First-principles data

DFT-r2SCAN gives Mg(SCN)2 (C2/m, No. 12) a static k value of 5.6.
DFT-HSE06 gives Rb3GaO3 (C2/m, No. 12) (remark: without LO-TO splitting) a highest-frequency Γ mode without LO–TO splitting of 635 cm-1.